We ran RPBE on r2SCAN+rVV10 geometries on one W atom on free-standing pristine graphene (remark: the same calculation in r2SCAN+rVV10 missed its lab check) and found that its binding energy (at its deepest site, against the free atom, positive if bound) is 0.05 eV and its energy relative to the free atom (at the transition state for passing through) is 5.16 eV.
When CH<sub>3</sub>C(CH<sub>3</sub>)NCCHN on Al/Co-terminated CoAl(110) is calculated with rev-vdW-DF2, the shortest bond from adsorbate N to surface Co is 1.93 Å, the shortest bond from adsorbate C to surface Al is 2.01 Å, the shortest bond from adsorbate C to surface Co is 2.00 Å, the shortest bond from adsorbate N to surface Al is 1.88 Å, the longest C-C bond length within the adsorbate is 1.50 Å and the longest C-N bond length within the adsorbate is 1.41 Å.
When the aqueous conversion of [In(C3H2O4)(H2O)4]⁺ (octahedral, singlet, ligand bound by 2 carboxyl O) to [In(C3H2O4)(H2O)5]⁺ (capped trigonal prismatic, singlet, ligand bound by 2 carboxyl O) (balanced by liquid water; ligand, in any protonation state: malonate) is calculated with LC-ωPBE-D3(BJ)/SMD//B3LYP-D4 with no outer waters (remark: not checked against measurements), the standard Gibbs energy change at 25 °C is 22.1 kJ/mol.
When atomic H adsorbed on bare bixbyite In2O3(111) (coverage 0.56 per nm²) is calculated with r2SCAN+rVV10 (remark: not checked against measurements; a self-trapped state could be lower; the gap nearly closes, so it's sensitive to the cell and method), the adsorption energy (negative if bound) is -3.54 eV and the adsorption energy (against half a free H2 molecule) is -1.20 eV.
When the reaction O-Hf(OMe)3* + H2O + H2O → O-Hf(OH)(OMe)2* + MeOH + H2O (co-reactant's ligand exchange; following O-H* + Hf(OMe)4 → O-Hf(OMe)3* + MeOH; the grafted Hf is bonded to one O and one OH of the surface) on α-cristobalite SiO2(101) with 4.9 single silanols per nm² (1.63 nm² cell) is calculated with transition-state theory on ωB97M-V//r2SCAN+rVV10 (remark: r2SCAN+rVV10 missed its lab check on barriers; a lower path may exist; the products lie above the transition state), the log10 of the rate constant of crossing the barrier in s⁻¹ (from the adsorbed state, 100 °C) is 6.3, the log10 of the rate constant of crossing the barrier in s⁻¹ (from the adsorbed state, 200 °C) is 7.7, the log10 of the rate constant of crossing the barrier in s⁻¹ (from the adsorbed state, 300 °C) is 8.6 and the log10 of the rate constant of crossing the barrier in s⁻¹ (from the adsorbed state, 400 °C) is 9.3.
We ran rev-vdW-DF2//r2SCAN+rVV10 on butanethiol adsorbed on a-TiO<sub>2</sub> (4.1 OH/nm²) (1.46 nm² supercell) (remark: not checked against measurements; one patch of a glass that a learned potential made) and found that its molecular adsorption energy (negative if bound) is -0.98 eV.
When hexagonal ReB<sub>2</sub> (P6<sub>3</sub>/mmc) is calculated with r2SCAN with spin–orbit coupling + Boltzmann transport (remark: the same calculation in r2SCAN missed its lab check), the electron mean free path at 295 K, as ρλ over the phonon-limited resistivity (along a) is 13.7 nm, the electron mean free path at 295 K, as ρλ over the phonon-limited resistivity (along c) is 21.9 nm, the current-weighted electron mean free path at 295 K (along a) is 14.6 nm and the current-weighted electron mean free path at 295 K (along c) is 24.3 nm.
When the band of the bend of GeH bonded to three Ge (2 modes per cell) at the reacting site before the step O-H* + Hf(NMe2)4 → O-Hf(NMe2)3* + HNMe2 on Ge(100)-(2×1), with one OH and one H on each dimer, and every OH on the same side of the row (1.3 nm² cell) is calculated with r2SCAN+rVV10 (remark: not checked against measurements; this method's intensities are noisy on Si and Ge, and weak ones by twofold or more), the infrared intensity (per cell, field normal to the surface) is 0.4 km/mol.